Calculated properties

Q: What does PBEsol give for Hf2TiO6 in P-3m1?
A: The cell parameter a is 3.528 angstrom, the lattice parameter c is 8.496 angstrom, the theoretical density is 9.084 g cm⁻³ and the average distance from each atom to its closest neighbor is 2.105 angstrom.